First-principles data

Ti2InC (space group P63/mmc)
functional: PBEsol + Boltzmann transport
remark: the same calculation in r2SCAN missed its lab check
phonon-limited electrical resistivity along a at 373 K: 11.1 μΩ-cm
electrical resistivity due to phonon scattering at 373 K, current along c: 52.2 μΩ-cm
direction-averaged phonon-limited resistivity at 373 K: 15.1 μΩ-cm

CuNiSb2 (space group P-3m1)
functional: RPBE + Boltzmann transport
remark: the same calculation in r2SCAN missed its lab check
phonon-limited electrical resistivity along a at 373 K: 11.8 μΩ-cm
electrical resistivity due to phonon scattering at 373 K, current along c: 21.5 μΩ-cm
direction-averaged phonon-limited resistivity at 373 K: 13.9 μΩ-cm

CaNi2P2 (space group I4/mmm)
functional: RPBE + Boltzmann transport
remark: the same calculation in r2SCAN missed its lab check
phonon-limited electrical resistivity along a at 373 K: 25.2 μΩ-cm
electrical resistivity due to phonon scattering at 373 K, current along c: 13.1 μΩ-cm
direction-averaged phonon-limited resistivity at 373 K: 19.3 μΩ-cm

alpha-tungsten disilicide
functional: RPBE + Boltzmann transport
remark: the same calculation in r2SCAN missed its lab check
phonon-limited electrical resistivity along a at 373 K: 19.2 μΩ-cm
electrical resistivity due to phonon scattering at 373 K, current along c: 12.6 μΩ-cm
direction-averaged phonon-limited resistivity at 373 K: 16.3 μΩ-cm

InRuSc2 (space group P4/mmm)
functional: r²SCAN + Boltzmann transport
remark: this method missed its lab check
phonon-limited electrical resistivity along a at 373 K: 23.2 μΩ-cm
electrical resistivity due to phonon scattering at 373 K, current along c: 11.4 μΩ-cm
direction-averaged phonon-limited resistivity at 373 K: 17.3 μΩ-cm

Al3Ru2 (space group I4/mmm)
functional: r²SCAN + Boltzmann transport
remark: this method missed its lab check
phonon-limited electrical resistivity along a at 373 K: 8.23 μΩ-cm
electrical resistivity due to phonon scattering at 373 K, current along c: 27.7 μΩ-cm
direction-averaged phonon-limited resistivity at 373 K: 10.8 μΩ-cm

Co2Si2Y (space group I4/mmm)
functional: RPBE + Boltzmann transport
remark: the same calculation in r2SCAN missed its lab check
phonon-limited electrical resistivity along a at 373 K: 25.1 μΩ-cm
electrical resistivity due to phonon scattering at 373 K, current along c: 13.8 μΩ-cm
direction-averaged phonon-limited resistivity at 373 K: 19.7 μΩ-cm

Au5Sr (space group P6/mmm)
functional: r²SCAN + Boltzmann transport
remark: this method missed its lab check
phonon-limited electrical resistivity along a at 373 K: 29.2 μΩ-cm
electrical resistivity due to phonon scattering at 373 K, current along c: 10.5 μΩ-cm
direction-averaged phonon-limited resistivity at 373 K: 18.3 μΩ-cm

β-molybdenum monoboride (space group Cmcm)
functional: r²SCAN + Boltzmann transport
remark: this method missed its lab check
phonon-limited electrical resistivity along a at 373 K: 21.3 μΩ-cm
ρ_b(373 K), phonon-limited: 16.6 μΩ-cm
electrical resistivity due to phonon scattering at 373 K, current along c: 14.0 μΩ-cm
direction-averaged phonon-limited resistivity at 373 K: 16.8 μΩ-cm

tin monophosphide (space group I4mm)
functional: r²SCAN + Boltzmann transport
remark: this method missed its lab check
phonon-limited electrical resistivity along a at 373 K: 7.80 μΩ-cm
electrical resistivity due to phonon scattering at 373 K, current along c: 61.0 μΩ-cm
direction-averaged phonon-limited resistivity at 373 K: 11.0 μΩ-cm

Au2GaMg (space group P6_3/mmc)
functional: r²SCAN + Boltzmann transport
remark: this method missed its lab check
phonon-limited electrical resistivity along a at 373 K: 8.47 μΩ-cm
electrical resistivity due to phonon scattering at 373 K, current along c: 24.6 μΩ-cm
direction-averaged phonon-limited resistivity at 373 K: 10.8 μΩ-cm

Pd5Sr (space group P6/mmm)
functional: r²SCAN+SOC + Boltzmann transport
remark: the same calculation in r2SCAN missed its lab check
phonon-limited electrical resistivity along a at 373 K: 30.4 μΩ-cm
electrical resistivity due to phonon scattering at 373 K, current along c: 22.7 μΩ-cm
direction-averaged phonon-limited resistivity at 373 K: 27.3 μΩ-cm

fully lithiated graphite (C6Li)
functional: RPBE + Boltzmann transport
remark: the same calculation in r2SCAN missed its lab check
phonon-limited electrical resistivity along a at 373 K: 4.83 μΩ-cm
electrical resistivity due to phonon scattering at 373 K, current along c: 47.9 μΩ-cm
direction-averaged phonon-limited resistivity at 373 K: 6.90 μΩ-cm

YNi2Ge2 (space group I4/mmm)
functional: PBEsol + Boltzmann transport
remark: the same calculation in r2SCAN missed its lab check
phonon-limited electrical resistivity along a at 373 K: 37.2 μΩ-cm
electrical resistivity due to phonon scattering at 373 K, current along c: 19.2 μΩ-cm
direction-averaged phonon-limited resistivity at 373 K: 28.3 μΩ-cm

B19 MoIr (space group Pmma)
functional: RPBE + Boltzmann transport
remark: the same calculation in r2SCAN missed its lab check; the phonons aren't converged
phonon-limited electrical resistivity along a at 373 K: 14.7 μΩ-cm
ρ_b(373 K), phonon-limited: 15.0 μΩ-cm
electrical resistivity due to phonon scattering at 373 K, current along c: 15.4 μΩ-cm
direction-averaged phonon-limited resistivity at 373 K: 15.0 μΩ-cm

Ca2Pd3Ge (space group R-3m)
functional: RPBE + Boltzmann transport
remark: the same calculation in r2SCAN missed its lab check
phonon-limited electrical resistivity along a at 373 K: 25.0 μΩ-cm
electrical resistivity due to phonon scattering at 373 K, current along c: 12.3 μΩ-cm
direction-averaged phonon-limited resistivity at 373 K: 18.6 μΩ-cm